DFT results

We ran WC on ordered Y2Co2In0.5Ga0.5 (C2/m) and found that its magnetic moment per atom is 0.15 Bohr magnetons per atom.
We ran PBEsol on AsTi (P-6m2) (ε_biax = -1% in the (0001) plane) and found that its magnetic moment per atom is 0.36 Bohr magnetons per atom.
When FeLaO6Sr2 (Fm-3m) (at the lattice parameters of Ba2LaFeO6) is calculated with r²SCAN, the magnetic moment per atom is 0.30 Bohr magnetons per atom.
When B19 AuTi is calculated with LDA, the magnetic moment per atom is 0.11 Bohr magnetons per atom.
We ran LDA on Mn8CN (Fm-3m) and found that its magnetic moment per atom is 2.18 Bohr magnetons per atom.
In the lab, unstrained Co2MnSn (Fm-3m) shows a saturation moment per atom of 1.27 μB. We ran LDA on Co2MnSn (Fm-3m) (ε_biax = -3% in the (001) plane) and found that its magnetic moment per atom is 1.21 Bohr magnetons per atom.
We ran r²SCAN on FeNiRe (P3m1) (remark: not the ground state) and found that its magnetic moment per atom is 1.17 Bohr magnetons per atom.
We ran optB88-vdW on Cl3Cu (C2/m) (-3.6% [001] uniaxial strain) and found that its magnetic moment per atom is 0.00 Bohr magnetons per atom.
When CrSn4 (Im-3m) is calculated with LAK, the magnetic moment per atom is 0.61 Bohr magnetons per atom.
When Mn3FeRu2Ni3Ga3 (Imm2) is calculated with HSE06, the magnetic moment per atom is 1.29 Bohr magnetons per atom.
When GdPt5Al2 (I4/mmm) is calculated with PBEsol, the magnetic moment per atom is 0.88 Bohr magnetons per atom.
When EuP2O4I (P4/mmm) is calculated with r²SCAN, the magnetic moment per atom is 0.78 Bohr magnetons per atom.
When CsCl-type MnPd (ε_biax = -2.4% in the (001) plane) is calculated with SCAN (remark: not the ground state), the magnetic moment per atom is 2.30 Bohr magnetons per atom.
When Co3FeN2Ni2Zn2 (Fmmm) is calculated with r²SCAN, the magnetic moment per atom is 0.70 Bohr magnetons per atom.
When CrFe2GaC (P4/mmm) is calculated with HSE06, the magnetic moment per atom is 1.70 Bohr magnetons per atom.
When Co2NiAl (P4/mmm) (at 12 GPa) is calculated with LDA, the magnetic moment per atom is 0.52 Bohr magnetons per atom.
We ran BEEF-vdW on Br3Cs2F3KMo (Fmm2) and found that its magnetic moment per atom is 0.30 Bohr magnetons per atom.
When NiPd2Ta (P4/mmm) (ε_biax = -3.6% in the (001) plane) is calculated with HSE06, the magnetic moment per atom is 0.25 Bohr magnetons per atom.
We ran PBEsol on Ir2Ni (P-3m1) (+1% [11-20] uniaxial strain) and found that its magnetic moment per atom is 0.01 Bohr magnetons per atom.
We ran r²SCAN on CoNi2Pt6Zn3 (C2/m) (remark: doubtful) and found that its magnetic moment per atom is 0.39 Bohr magnetons per atom.
Measurements on GaMn2V (L2_1, Fm-3m) find a saturation moment per atom of 0.415 μB. When GaMn2V (I4/mmm) is calculated with PBEsol (remark: doubtful), the magnetic moment per atom is 0.48 Bohr magnetons per atom.
We ran r2SCAN+SOC on Au2Co2Mo (P-3m1) and found that its magnetic moment per atom is 0.69 Bohr magnetons per atom.
In experiments on unstrained Co2MnGa (cubic Heusler, Fm-3m), the saturation moment per atom is 1.01 μB. When Heusler Co2MnGa (Fm-3m) (+2% biaxial strain in the (111) plane) is calculated with r²SCAN, the magnetic moment per atom is 1.15 Bohr magnetons per atom.
Experimentally, AlCo2Ti (L2_1, Fm-3m) has a saturation moment per atom of 0.175 μB. We ran PBEsol+SOC on AlCo2Ti (P4/mmm) and found that its magnetic moment per atom is 0.18 Bohr magnetons per atom.
We ran mBEEF on CoIr7 (Fm-3m) and found that its magnetic moment per atom is 0.40 Bohr magnetons per atom.
As measured, unstrained GaMn3 (D0_22, I4/mmm) has a saturation moment per atom of 0.1 μB. When D022-GaMn3 (-2% [001] uniaxial strain) is calculated with optB88-vdW, the magnetic moment per atom is 0.43 Bohr magnetons per atom.
We ran r2SCAN+rVV10 on V3S5Se (P3m1) and found that its magnetic moment per atom is 0.32 Bohr magnetons per atom.
We ran TM on CaCo2O6 (P-31m) (+2.25% uniaxial strain along [11-20]) and found that its magnetic moment per atom is 0.44 Bohr magnetons per atom.
We ran PBEsol on Ga2NiSe4 (I-4) and found that its magnetic moment per atom is 0.21 Bohr magnetons per atom.
When CrRu2V (P4/mmm) is calculated with BEEF-vdW, the magnetic moment per atom is 0.67 Bohr magnetons per atom.
When MnPd2In (Fm-3m) (+1.5% biaxial strain in the (001) plane, other dimensions held) is calculated with WC, the magnetic moment per atom is 1.07 Bohr magnetons per atom.
We ran r²SCAN on MnFe2Pt (R-3m) (remark: not the ground state) and found that its magnetic moment per atom is 2.43 Bohr magnetons per atom.